Calculated properties

Mn5O24P6W in P1, triclinic; r2SCAN+U; calculated direct band gap deformation potential ∂Eg,dir/∂ln V: -1.13 eV; d ln μ/d ln V of the magnetic moment μ: 0.09; bulk modulus B: 96.0 GPa
As2P in C2/m, monoclinic; r2SCAN+rVV10; calculated direct band gap deformation potential ∂Eg,dir/∂ln V: 2.01 eV; bulk modulus B: 15.9 GPa
Bi2Se4Sr in Cmcm, orthorhombic; r2SCAN+rVV10; calculated direct band gap deformation potential ∂Eg,dir/∂ln V: 0.47 eV; bulk modulus B: 53.9 GPa
NZP-type As3O12RbZr2; DFT (r2SCAN); calculated direct band gap deformation potential ∂Eg,dir/∂ln V: -4.60 eV; bulk modulus B: 100 GPa
Ag3Br2F6P in C2/m, monoclinic; DFT (r2SCAN); calculated direct band gap deformation potential ∂Eg,dir/∂ln V: 4.01 eV; bulk modulus B: 20.5 GPa
Bi2Ca2Sr in P-3m1, trigonal; r2SCAN+rVV10; calculated direct band gap deformation potential ∂Eg,dir/∂ln V: -2.33 eV; bulk modulus B: 30.3 GPa
hexagonal ZIS in P-3m1, trigonal; r2SCAN+rVV10; calculated direct band gap deformation potential ∂Eg,dir/∂ln V: -0.50 eV; bulk modulus B: 33.7 GPa
paraelectric lithium tantalate; DFT (r2SCAN); calculated direct band gap deformation potential ∂Eg,dir/∂ln V: -2.23 eV; bulk modulus B: 165 GPa; vs experiment: LiTaO3 (R3c): bulk modulus = 125.9 GPa (single crystal, 298 K, constant E, Reuss value from measured single-crystal elastic constants)
BaF3 in P21/m, monoclinic; DFT (r2SCAN); calculated direct band gap deformation potential ∂Eg,dir/∂ln V: -0.58 eV; d ln μ/d ln V of the magnetic moment μ: -0.01; bulk modulus B: 45.4 GPa
selenium in C2/m, monoclinic; r2SCAN+rVV10; calculated direct band gap deformation potential ∂Eg,dir/∂ln V: 4.93 eV; bulk modulus B: 16.3 GPa; vs experiment: Se (P3121): bulk modulus = 8.3 GPa (298 K)
GaNbO4 in Pnc2; DFT (r2SCAN); calculated direct band gap deformation potential ∂Eg,dir/∂ln V: -2.63 eV; bulk modulus B: 197 GPa
S3SnSr2 in C2/c, monoclinic; r2SCAN+rVV10; calculated direct band gap deformation potential ∂Eg,dir/∂ln V: 3.29 eV; bulk modulus B: 51.0 GPa
NiGeO3 in Pmma; r2SCAN+U; calculated direct band gap deformation potential ∂Eg,dir/∂ln V: -0.23 eV; d ln μ/d ln V of the magnetic moment μ: 0.04; bulk modulus B: 59.6 GPa
CaGd2O4 in Pnma, orthorhombic; DFT (r2SCAN); calculated direct band gap deformation potential ∂Eg,dir/∂ln V: 2.95 eV; d ln μ/d ln V of the magnetic moment μ: 0.00; bulk modulus B: 88.8 GPa
GaSe3Ti in Pnma, orthorhombic; r2SCAN+rVV10; calculated direct band gap deformation potential ∂Eg,dir/∂ln V: -0.43 eV; d ln μ/d ln V of the magnetic moment μ: 0.61; bulk modulus B: 31.9 GPa
Ga2N4Sr3 in Pnna, orthorhombic; DFT (r2SCAN); calculated direct band gap deformation potential ∂Eg,dir/∂ln V: -4.72 eV; bulk modulus B: 88.5 GPa